Calculated properties

Crystal, System, Method, Remark, Result
amorphous In-Ga-Zn-O (In:Ga:Zn = 1:1:4), "Zn atom (bonded to 4 O at 1.87 to 2.13 Å) (the higher in coupling of 2 such), defect-free, melt-quenched sample 2", r2SCAN, "such values missed their lab check; a learned potential made the glass; the sign means little, as η is near 1", QCC C_Q for Zn-67 -28.4 MHz; quadrupole asymmetry parameter η 0.99
amorphous In-Ga-Zn-O (In:Ga:Zn = 2:2:1), "Zn atom (neighbours O at 1.88, 2.01 and 2.14 Å; H at 1.61 Å; nearest metal In at 3.27 Å; 1.61 Å from the defect) at interstitial H (charge -1; as H on metal; nearest metals Zn at 1.6 Å, In at 2.1 Å, Ga at 2.7 Å, In at 2.8 Å and In at 3.3 Å)", r2SCAN, such values missed their lab check; a learned potential made the glass; usually not the lowest form at this charge; includes a lasting rearrangement of the glass, QCC C_Q for Zn-67 -26.7 MHz; quadrupole asymmetry parameter η 0.68
amorphous In-Ga-Zn oxide (In:Ga:Zn = 1:2:1), "Zn atom (bonded to 4 O at 1.93 to 2.06 Å), defect-free, quenched sample 1", LAK on r2SCAN geometries, such values missed their lab check; a learned potential made the glass, QCC C_Q for Zn-67 -21.0 MHz
amorphous InGaZnO₄ cooled from the melt at 3 K/ps, "Zn atom (with a share of the trapped electrons; neighbours O at 1.97, 2.04 and 2.16 Å; nearest metal Ga at 2.49 Å; 1.88 Å from the defect) at an O vacancy (charge 0; the missing O was bonded to 1 In, 1 Ga and 2 Zn; nearest metals Ga at 1.6 Å, Zn at 1.9 Å, Zn at 2.5 Å, In at 2.5 Å and Ga at 3.5 Å)", r2SCAN, such values missed their lab check; a learned potential made the glass, QCC C_Q for Zn-67 -14.9 MHz; quadrupole asymmetry parameter η 0.89
amorphous In-Zn oxide (In:Zn = 1:5), "Zn atom (bonded to 4 O at 1.95 to 2.00 Å) (the higher in coupling of 2 such), defect-free, quenched sample 1", r2SCAN with semicore states, such values missed their lab check; a learned potential made the glass, QCC C_Q for Zn-67 15.3 MHz
amorphous Ga-Zn-O with Ga:Zn = 1:1, "Zn atom (bonded to 4 O at 1.90 to 2.06 Å), defect-free, melt-quenched sample 2", LAK on r2SCAN geometries, such values missed their lab check; a learned potential made the glass, QCC C_Q for Zn-67 22.0 MHz
amorphous In-Ga-Zn oxide (In:Ga:Zn = 4:1:1), "Zn atom (bonded to 4 O; 2.87 Å from the defect) at an O vacancy holding two H (charge 0; as two H on metals; the missing O was bonded to 3 In and 1 Zn; nearest metals In at 2.1 Å, In at 2.1 Å, In at 2.1 Å, In at 3.3 Å and In at 3.8 Å)", HSE06 on r2SCAN geometries, such values missed their lab check; a learned potential made the glass; includes a lasting rearrangement of the glass, QCC C_Q for Zn-67 -25.0 MHz
amorphous In-Zn oxide (In:Zn = 1:3), "Zn atom (bonded to 5 O; to 4 O without the defect; 3.38 Å from the defect) at an O vacancy (charge +2; the missing O was bonded to 1 In and 3 Zn; nearest metals Zn at 2.0 Å, Zn at 2.3 Å, In at 2.6 Å, Zn at 2.7 Å and Zn at 3.3 Å)", r2SCAN, such values missed their lab check; a learned potential made the glass, QCC C_Q for Zn-67 18.8 MHz; quadrupole asymmetry parameter η 0.24
amorphous Ga-Zn-O with Ga:Zn = 1:5, "Zn atom (with a share of the trapped electrons; neighbours O at 1.99, 1.99 and 2.04 Å; nearest metal Ga at 2.41 Å; 4.89 Å from the defect) at an O vacancy holding one H (charge -1; as H on metal; the missing O was bonded to 1 Ga and 2 Zn; nearest metals Zn at 1.8 Å, Zn at 2.1 Å, Zn at 2.7 Å, Zn at 2.7 Å and Ga at 2.9 Å)", LAK on r2SCAN geometries, "such values missed their lab check; a learned potential made the glass; metals trap two of the electrons, and in HSE06 such forms are almost never as stable as charge +1", QCC C_Q for Zn-67 -13.6 MHz; quadrupole asymmetry parameter η 0.58
amorphous In-Ga-Zn oxide (In:Ga:Zn = 4:2:3), "Zn atom (bonded to 4 O; 3.64 Å from the defect) at an O vacancy (charge 0; the missing O was bonded to 2 In and 2 Ga; nearest metals Ga at 1.5 Å, Ga at 1.9 Å, In at 2.4 Å, In at 2.5 Å and Zn at 3.5 Å)", LAK on r2SCAN geometries, such values missed their lab check; a learned potential made the glass; it may ionize in a larger cell, QCC C_Q for Zn-67 -24.7 MHz
amorphous In-Ga-Zn-O (In:Ga:Zn = 1:1:2), "Zn atom (bonded to 5 O at 1.93 to 2.27 Å), defect-free, melt-quenched sample 3", LAK on r2SCAN geometries, such values missed their lab check; a learned potential made the glass, QCC C_Q for Zn-67 15.2 MHz
amorphous In-Ga-Zn-O (In:Ga:Zn = 10:1:1), "Zn atom (neighbours O at 1.91, 1.93, 1.98 and 2.03 Å; nearest metal In at 3.05 Å; 2.22 Å from the defect) at interstitial H (charge +1; as a hydroxyl; nearest metals Zn at 2.2 Å, In at 2.6 Å, In at 2.7 Å, In at 2.8 Å and In at 2.9 Å)", r2SCAN, "such values missed their lab check; a learned potential made the glass; the sign means little, as η is near 1", QCC C_Q for Zn-67 -25.1 MHz; quadrupole asymmetry parameter η 0.95